Calculated properties

Compound & Space group & System & Functional & Remark & me* [mₑ] \\
\hline
C4H3FeO4P & Cc & - & r2SCAN+D3(BJ) & doubtful & 3.88 \\
KNbO3 & P4mm & +1% biaxial strain in the (110) plane & GGA-PBEsol & doubtful & 0.40 \\
cadmium dolomite (CdMgC2O6) & - & uniaxial strain ∥ [11-20]: -1.5% & r²SCAN & - & 0.92 \\
C2Cl4N3P & Cmcm & at 0.5 GPa & TASK & doubtful & 6.16 \\
InAgSe2 & P42/m & uniaxial strain ∥ [100]: -0.5% & r²SCAN & - & 0.41 \\
Cu4ZrS4 & I-42m & - & OFR2 & doubtful & 0.55 \\
Cd3BeZn2Se6 & P3m1 & - & HSE & - & 0.14 \\
C20H10N2 & P-1 & at 2 GPa & LDA & - & 2.27 \\
InSH & Pm & under uniaxial strain of +2% in the [001] direction, other dimensions fixed & rev-vdW-DF2 & - & 0.30 \\
WRbCsO4 & I-4 & - & r2SCAN+rVV10 & - & 0.65 \\
NbAg3Se2Te2 & Fmm2 & with the lattice vectors of K3NbSe2Te2 & HSE & doubtful & 1.50 \\
C12H4P2Se2 & P-1 & - & r2SCAN+rVV10 & doubtful & 1.58 \\